Computed values

aluminum telluride (Al2Te5) (C2/m), valence-band holes
functional: HSE06 + spin-orbit coupling
Seebeck coefficient at 300 K (doping 1e+18 per cm³): 507 μV/K
Seebeck coefficient at 300 K (doping 1e+19 per cm³): 312 μV/K
Seebeck coefficient at 300 K (doping 1e+20 per cm³): 148 μV/K
Seebeck coefficient at 300 K (doping 1e+21 per cm³): 56 μV/K